First-principles data

Task: estimate the scalar-relativistic LDA result for a two-atom system of uncharged Ne and Tl in free space (lowest electronic state found, relative to the separated-atom limit) (remark: not checked against measurements; lacks spin-orbit coupling, which matters here).
Answer: interaction energy (1.5 Å apart) 11.59 eV, interaction energy (1.6 Å apart) 7.553 eV, interaction energy (1.8 Å apart) 3.216 eV, interaction energy (2 Å apart) 1.337 eV, interaction energy (2.2 Å apart) 0.513 eV and interaction energy (2.4 Å apart) 0.157 eV

Task: estimate the scalar-relativistic CCSD(T) result for a two-atom system of uncharged Co and Mo in free space (lowest electronic state found, relative to the separated-atom limit) (remark: not checked against measurements; less sure, as one determinant describes the pair poorly).
Answer: interaction energy (1.8 Å apart) 0.143 eV and interaction energy (2 Å apart) -0.297 eV